First-principles data

Crystal & Case & Method & Remark & Relative potential energy (reference: substrate at rest, projectile far from the surface) [eV] \\
\hline
F-covered α-cristobalite SiO2(101) (4.9 F atoms/nm²) & one impact of a neutral 25 eV Ar atom, impinging along the normal, aimed 0.1 Å from the highest Si, with the line 0.72 Å from an F atom 1.3 Å over the top and 0.10 Å from an Si atom 0.1 Å under the top, surface at 0 K, at maximum projectile force & PBEsol on r²SCAN geometries & not checked against measurements; one trajectory, not a mean & 7.54 \\